According to r²SCAN, Rh4SnSb3 (space group Pm) has a density of 10.04 g/cm³, an energy above competing phases of -9 meV/atom, a cohesive energy of 4.63 eV/atom and a states at Fermi level of 0.42 per eV per atom.

At the r²SCAN level, UZrC2 (space group R-3m) shows a density of 10.25 g/cm³, an energy above competing phases of 10 meV/atom, a cohesive energy of 7.23 eV/atom and a states at Fermi level of 0.55 per eV per atom.

According to r²SCAN, tetragonal Y3PtAg2 (space group P4/mmm, No. 123) has a density of 8.19 g/cm³, an energy above competing phases of 25 meV/atom, a cohesive energy of 4.61 eV/atom and a states at Fermi level of 0.65 per eV per atom.

According to r²SCAN, tetragonal Ag2SiP2 (space group I-42d, No. 122) has a density of 5.40 g/cm³, an energy above competing phases of 213 meV/atom and a cohesive energy of 3.34 eV/atom.

According to r²SCAN, tetragonal ScTa4C4 (space group I4/m, No. 87) has a density of 12.03 g/cm³, an energy above competing phases of 0 meV/atom, a cohesive energy of 8.15 eV/atom and a states at Fermi level of 0.18 per eV per atom.

At the r²SCAN level, rhombohedral Ca2NF (space group R-3m, No. 166) shows a density of 3.07 g/cm³, an energy above competing phases of -70 meV/atom and a cohesive energy of 4.72 eV/atom.

According to HSEsol, KBa15Sn8Te24 (space group P1) has a density of 5.41 g/cm³ and an energy above competing phases of 66 meV/atom.

At the r²SCAN+rVV10 level, monoclinic MgAu2F8 (space group P21/c, No. 14) shows a density of 6.47 g/cm³, an energy above competing phases of -37 meV/atom and a cohesive energy of 3.43 eV/atom.

According to r²SCAN, monoclinic Th4Ni2InGe4 (space group C2/m, No. 12) has a density of 10.02 g/cm³, an energy above competing phases of 83 meV/atom, a cohesive energy of 5.35 eV/atom and a states at Fermi level of 0.61 per eV per atom.

At the r²SCAN level, ZrBi (space group Cmcm) shows a density of 9.82 g/cm³, an energy above competing phases of -50 meV/atom, a cohesive energy of 4.46 eV/atom and a states at Fermi level of 0.62 per eV per atom.

According to r²SCAN, orthorhombic ZrNbAs (space group Pnma, No. 62) has a density of 7.85 g/cm³, an energy above competing phases of -97 meV/atom, a cohesive energy of 5.99 eV/atom and a states at Fermi level of 0.46 per eV per atom.

According to r²SCAN, tetragonal Hf4NbC4 (space group I4/m, No. 87) has a density of 11.64 g/cm³, an energy above competing phases of 70 meV/atom, a cohesive energy of 7.83 eV/atom and a states at Fermi level of 0.46 per eV per atom.

At the B3LYP level, Ba7PbW8O32 (space group I-4) shows a density of 6.29 g/cm³ and an energy above competing phases of 2 meV/atom.

According to r²SCAN+rVV10, tetragonal PdCd8Zn7Sn16Sb32 (space group P-4, No. 81) has a density of 5.77 g/cm³, an energy above competing phases of 25 meV/atom, a cohesive energy of 2.74 eV/atom and a states at Fermi level of 0.19 per eV per atom.

According to r²SCAN, D022 TaPd3 (space group I4/mmm) has a density of 13.68 g/cm³, an energy above competing phases of -53 meV/atom, a cohesive energy of 5.55 eV/atom and a states at Fermi level of 0.33 per eV per atom.

At the r²SCAN level, orthorhombic LiPd2Cu5 (space group Pbam, No. 55) shows a density of 9.02 g/cm³, an energy above competing phases of 9 meV/atom, a cohesive energy of 3.80 eV/atom and a states at Fermi level of 0.31 per eV per atom.

According to r²SCAN, orthorhombic GaAl2N3 (space group Cmc21, No. 36) has a density of 4.28 g/cm³, an energy above competing phases of 2 meV/atom and a cohesive energy of 5.37 eV/atom.

According to r²SCAN, orthorhombic Nd2MgIr2 (space group Immm, No. 71) has a density of 10.36 g/cm³, an energy above competing phases of -3 meV/atom and a states at Fermi level of 0.60 per eV per atom.

At the r²SCAN+rVV10 level, RbTi3Te5 (space group P6/mmm) shows a density of 5.50 g/cm³, an energy above competing phases of 55 meV/atom, a cohesive energy of 4.04 eV/atom and a states at Fermi level of 0.30 per eV per atom.

According to r²SCAN+rVV10, cubic SrSnO3 (space group Pm-3m, No. 221) has a density of 6.36 g/cm³, an energy above competing phases of 35 meV/atom and a cohesive energy of 5.32 eV/atom. Experimentally, SrSnO3 (perovskite, Pnma) has a density of 6.434 g/cm³ (from unit-cell volume).

According to r²SCAN, triclinic NaCu7P16 (space group P1, No. 1) has a density of 4.04 g/cm³, an energy above competing phases of 41 meV/atom and a cohesive energy of 3.61 eV/atom.

According to r²SCAN, rhombohedral TmSc(BO3)2 (space group R-3, No. 148) has a density of 5.17 g/cm³ and an energy above competing phases of 12 meV/atom.

At the r²SCAN+rVV10 level, orthorhombic Y3SiS2 (space group Immm, No. 71) shows a density of 4.44 g/cm³, an energy above competing phases of -4 meV/atom, a cohesive energy of 5.91 eV/atom and a states at Fermi level of 0.26 per eV per atom.

According to r²SCAN, Mn4Fe3Al (space group Cm) has a density of 6.52 g/cm³, an energy above competing phases of 80 meV/atom, a cohesive energy of 3.83 eV/atom and a states at Fermi level of 0.65 per eV per atom.

At the r²SCAN level, monoclinic Li4Cu3Mn5O16 (space group Cm, No. 8) shows a density of 4.77 g/cm³, a cohesive energy of 4.59 eV/atom and a states at Fermi level of 0.166 per eV per atom.

At the r²SCAN+rVV10 level, rhombohedral Na3GdI3Cl3 (space group R3, No. 146) shows a density of 3.77 g/cm³, an energy above competing phases of 65 meV/atom and a cohesive energy of 3.49 eV/atom.

At the r²SCAN+rVV10 level, triclinic Ca5Ge3O11 (space group P-1, No. 2) shows a density of 3.86 g/cm³, an energy above competing phases of 9 meV/atom and a cohesive energy of 5.65 eV/atom.

According to r²SCAN, cubic Sn(SeO3)2 (space group Pa-3, No. 205) (no spin) has a density of 4.47 g/cm³ and a cohesive energy of 3.95 eV/atom. When Sn(SeO3)2 (α, cubic, Pa-3) is measured, the density is 4.534 g/cm³ (single crystal, calculated from X-ray cell).

At the r²SCAN level, tetragonal LiCuIn2Te4 (space group I-4, No. 82) shows a density of 5.31 g/cm³, an energy above competing phases of 6 meV/atom and a cohesive energy of 2.99 eV/atom.

According to r²SCAN, orthorhombic BaLaCuSe3 (space group Pnma, No. 62) has a density of 5.67 g/cm³, an energy above competing phases of -50 meV/atom and a cohesive energy of 4.78 eV/atom.

At the r²SCAN level, hexagonal Cs2S2O6 (space group P63mc, No. 186) shows a density of 3.47 g/cm³, an energy above competing phases of 18 meV/atom and a cohesive energy of 4.22 eV/atom. In the lab, Cs2S2O6 (hexagonal K1_2, P6322) shows a density of 3.49 g/cm³.

At the r²SCAN+rVV10 level, hexagonal La5Bi3 (space group P63/mcm, No. 193) shows a density of 8.06 g/cm³, an energy above competing phases of 14 meV/atom, a cohesive energy of 4.61 eV/atom and a states at Fermi level of 0.72 per eV per atom.